DFT results

Task: estimate the DFT (r2SCAN) result for Fe$_4$NiRh$_5$ (P4/mmm).
Answer: Fe 3d electron count per atom (filled states) 6.4, Fe 3d-band center vs. E$_F$ (occupied states) -3.94 eV, Ni 3d electron count per atom (filled states) 8.7, Ni 3d-band center vs. E$_F$ (occupied states) -2.31 eV, Rh 4d electron count per atom (filled states) 8.4 and Rh 4d-band center vs. E$_F$ (occupied states) -3.13 eV

Q: What does DFT (r2SCAN) give for CaYPdGa (F$\bar{4}$3m)?
A: The Y 4d electron count per atom (filled states) is 2.1, the Y 4d-band center vs. E$_F$ (occupied states) is -1.92 eV, the Pd 4d electron count per atom (filled states) is 9.4, the Pd 4d-band center vs. E$_F$ (occupied states) is -2.89 eV, the Ga 4s electron count per atom (filled states) is 1.4 and the Ga 4s-band center vs. E$_F$ (occupied states) is -6.12 eV.

Task: estimate the DFT (r2SCAN) result for La3Ag3Ga2 (Cmcm).
Answer: Ga 4s electron count per atom (filled states) 1.3, Ga 4s-band center vs. E$_F$ (occupied states) -6.19 eV, Ga 4p electron count per atom (filled states) 2.4 and Ga 4p-band center vs. E$_F$ (occupied states) -1.73 eV

Task: estimate the DFT (r2SCAN) result for Ba$_2$Pd$_3$PtGa$_4$ (P$\bar{4}$m2).
Answer: Ga 4s electron count per atom (filled states) 1.4, Ga 4s-band center vs. E$_F$ (occupied states) -6.23 eV, Ga 4p electron count per atom (filled states) 2.2 and Ga 4p-band center vs. E$_F$ (occupied states) -2.80 eV

Q: What does DFT (r2SCAN) give for Mg3Pt2In (Fd-3m)?
A: The Pt 5d electron count per atom (filled states) is 9.3, the Pt 5d-band center vs. E$_F$ (occupied states) is -3.31 eV, the In 5s electron count per atom (filled states) is 1.4, the In 5s-band center vs. E$_F$ (occupied states) is -5.98 eV, the In 5p electron count per atom (filled states) is 2.7 and the In 5p-band center vs. E$_F$ (occupied states) is -3.67 eV.

Task: estimate the r2SCAN+rVV10 result for Na$_3$PtSb$_2$ (Immm).
Answer: Pt 5d electron count per atom (filled states) 9.2, Pt 5d-band center vs. E$_F$ (occupied states) -3.01 eV, Sb 5s electron count per atom (filled states) 1.7, Sb 5s-band center vs. E$_F$ (occupied states) -9.13 eV, Sb 5p electron count per atom (filled states) 4.0 and Sb 5p-band center vs. E$_F$ (occupied states) -2.30 eV

Task: estimate the r2SCAN+rVV10 result for Rb$_5$ClF$_4$ (C2/m).
Answer: Rb 4p electron count per atom (filled states) 6.0, band center ε_4p − E$_{VBM}$ of occupied Rb states -8.07 eV, Cl 3p electron count per atom (filled states) 5.8, band center ε_3p − E$_{VBM}$ of occupied Cl states -0.40 eV, F 2p electron count per atom (filled states) 5.8 and band center ε_2p − E$_{VBM}$ of occupied F states -0.94 eV

Q: What does r2SCAN+U give for LiNiAcF$_6$ (P312)?
A: The F 2p electron count per atom (filled states) is 5.7 and the band center ε_2p − E$_{VBM}$ of occupied F states is -2.68 eV.

Q: What does DFT (r2SCAN) give for AgZnAl (P3m1)?
A: The Ag 4d electron count per atom (filled states) is 9.8, the Ag 4d-band center vs. E$_F$ (occupied states) is -5.65 eV, the Zn 3d electron count per atom (filled states) is 10, the Zn 3d-band center vs. E$_F$ (occupied states) is -7.80 eV, the Al 3p electron count per atom (filled states) is 2.3 and the Al 3p-band center vs. E$_F$ (occupied states) is -4.41 eV.

Task: estimate the DFT (r2SCAN) result for Mg$_2$NiIr$_3$Ge$_4$ (P$\bar{4}$m2).
Answer: Ge 4p electron count per atom (filled states) 3.0 and Ge 4p-band center vs. E$_F$ (occupied states) -4.62 eV

Task: estimate the DFT (r2SCAN) result for Y$_4$CuAg$_3$ (P4/mmm).
Answer: Y 4d electron count per atom (filled states) 2.2, Y 4d-band center vs. E$_F$ (occupied states) -1.88 eV, Cu 3d electron count per atom (filled states) 9.7, Cu 3d-band center vs. E$_F$ (occupied states) -3.04 eV, Ag 4d electron count per atom (filled states) 9.7 and Ag 4d-band center vs. E$_F$ (occupied states) -5.26 eV

Task: estimate the DFT (r2SCAN) result for spinel HgCr$_2$S$_4$.
Answer: Hg 5d electron count per atom (filled states) 9.9, band center ε_5d − E$_{VBM}$ of occupied Hg states -6.70 eV, Cr 3d electron count per atom (filled states) 4.7, band center ε_3d − E$_{VBM}$ of occupied Cr states -2.08 eV, S 3p electron count per atom (filled states) 4.8 and band center ε_3p − E$_{VBM}$ of occupied S states -2.89 eV